PBEsol predicts that Co (P63/mmc) (in biaxial tension in (10-10), equal strains in the plane, free along its normal) has a biaxial elastic modulus M at small strain of 451 GPa.